{"compound": "Al5O6(BO3)", "space_group": "Cmc21", "system": "(010) surface, ending in Al over half a plane of O, B, half a plane of O and 2 Al", "method": "r2SCAN", "outer atoms move out from slab middle (Al) [Å]": -1.36}
{"compound": "O8SiZr3(001) slab", "space_group": "I-42m", "system": "terminated by 2 O over 2 Zr, from the bulk band edges", "method": "HSE06", "electron affinity [eV]": 3.08}
{"compound": "BaH2O10V2Zn3", "space_group": "R-3m", "system": "N_O center, 6c site (0, 0, 0.21)", "method": "r2SCAN with HSE06 band edges", "remark": "By its imaginary polar vibration the perfect crystal would distort at 0 K, and these numbers are for the undistorted form", "transition level above valence band (0/-1) [eV]": 1.70, "transition level below conduction band (0/-1) [eV]": 2.96}
{"compound": "CuLuS3Sr", "space_group": "Cmcm", "system": "Cu_Lu center", "method": "r2SCAN with HSE06 band edges", "remark": "further charges may be stable", "transition level above valence band (-1/-2) [eV]": 0.99, "transition level below conduction band (-1/-2) [eV]": 1.28}
{"compound": "antipolar orthorhombic hafnia", "system": "Er_Hf center", "method": "r2SCAN with HSE06 band edges", "unpaired electrons outside 4f shells (charge +1)": 0.00, "unpaired electrons outside 4f shells (charge 0)": 1, "unpaired electrons outside 4f shells (charge -1)": 0.00}
{"compound": "GeP4SiZn2", "space_group": "I-4", "system": "Ge_Zn center, Wyck. 2a, frac. coords. 0 0 0", "method": "r2SCAN with HSE06 band edges", "remark": "further charges may be stable", "transition level above valence band (+2/+1) [eV]": 1.19, "transition level below conduction band (+2/+1) [eV]": 0.70, "transition level above valence band (+1/0) [eV]": 1.47, "transition level below conduction band (+1/0) [eV]": 0.42}
{"compound": "O6Sb2W", "space_group": "P-1", "system": "Mn_W center, 2i Wyckoff site with reduced coordinates (0.23, 0.27, 0.01)", "method": "r2SCAN with HSE06 band edges", "remark": "further charges may be stable", "emission width at 300 K (hole capture at charge -3) [eV]": 0.55}
{"compound": "Li2Pd(0001) slab", "space_group": "P6/mmm", "system": "terminated by a half-occupied layer of Li over Pd", "method": "r2SCAN", "tensile surface stress averaged over directions [N/m]": 1.1}
{"compound": "In3AlP4", "space_group": "P-43m", "system": "P on In's site, in the growth that favours it most", "method": "r2SCAN with HSE06 band edges", "formation energy with Fermi level at valence band top (charge +2) [eV]": -0.22, "formation energy with Fermi level at valence band top (charge +1) [eV]": 0.83, "formation energy with Fermi level at valence band top (charge 0) [eV]": 2.12, "formation energy with Fermi level at valence band top (charge -1) [eV]": 3.91, "formation energy with Fermi level at valence band top (charge -2) [eV]": 6.10}
{"compound": "GeS3Si(110) slab", "space_group": "P2_1/c", "system": "terminated by Ge over 2 S, from the bulk band edges", "method": "r2SCAN+rVV10", "ionization potential [eV]": 5.75}
{"compound": "Ti0.25Zr0.75B2", "space_group": "P6/mmm", "system": "random alloy", "method": "r2SCAN", "mixing energy [meV/atom]": 30.6, "interaction parameter [eV per shared site]": 0.490, "density [g/cm³]": 5.71, "volume above Vegard's law [%]": 0.6}
{"compound": "AgSb3Zr5(0001) slab", "space_group": "P6_3/mcm", "system": "terminated by a half-occupied layer of Zr2Ag over Zr3Sb3", "method": "r2SCAN", "tensile surface stress averaged over directions [N/m]": 1.7}
{"compound": "CdZnTe2", "space_group": "Cm", "system": "N on Te's site, site 2a at 0.68 0 0.53", "method": "r2SCAN+rVV10 with HSE06 band edges", "transition level above valence band (0/-1) [eV]": 0.04, "transition level below conduction band (0/-1) [eV]": 1.79}
{"compound": "VW3", "space_group": "Fm-3m", "method": "r2SCAN", "states at Fermi level with spin-orbit coupling [per eV per atom]": 0.38, "cohesive energy with spin-orbit coupling [eV/atom]": 6.94}
{"compound": "InSSc3(001) slab", "space_group": "Pnma", "system": "terminated by Sc over S and, on the other side, terminated by In over Sc", "method": "r2SCAN", "mean surface energy [J/m²]": 1.29, "mean tensile surface stress averaged over directions [N/m]": 1.0}
{"compound": "ordered Hf0.5Ti0.5O2", "space_group": "P-1", "system": "Al_Ti center", "method": "DD-RSH-CAM", "zero phonon line (electron capture at charge 0) [eV]": 4.11, "relaxation energy (electron capture at charge 0) [eV]": 1.56, "mean phonon energy (electron capture at charge 0) [meV]": 52, "lower bound on the Huang Rhys factor (electron capture at charge 0)": 30.0, "classical barrier to nonradiative capture (electron capture at charge 0) [eV]": 1.04, "emission peak if radiative (electron capture at charge 0) [eV]": 2.55}